compound, space group, case, functional, remark, surface energy σ [J m⁻²]
tetragonal MgGeSb₂, I4̄2d, (211) surface, r2SCAN+rVV10, -, 0.69
tetragonal Sn₃NiAs₄, I4̄2m, "(112) surface, NM calculation", r2SCAN+rVV10, -, 0.65
triclinic Sn₇MoMg₈Sb₁₅Te, P1, (111) surface, DFT-r2SCAN, -, 0.49
HgAl2SiO6, P21/c, (10-1) surface, DFT-r2SCAN, -, 0.93
monoclinic KGdC₂O₆, C2/c, (001) surface, DFT-r2SCAN, -, 0.41
monoclinic Ti₆AuO₁₂Cl, C2/c, (101) surface, DFT-r2SCAN, -, 0.53
hexagonal Ba₁₂Br₅F₁₉, P6̄2m, (101̄0) surface, DFT-r2SCAN, -, 0.51
monoclinic ZrK₂Ge₂O₇, C2/c, (101) surface, r2SCAN+rVV10, perhaps lowered by a distortion, 1.26
tetragonal RhAcSi₃, I4mm, (103) surface, DFT-PBEsol, -, 1.43
orthorhombic Co₃B, Pnma, (010) surface, DFT-r2SCAN, -, 2.85
monoclinic Cu₂SiSe₃, Cc, (133̄) surface, DFT-r2SCAN, may be polar, 0.36
Pt2RhSi, Cmcm, (010) surface, DFT-r2SCAN, -, 1.69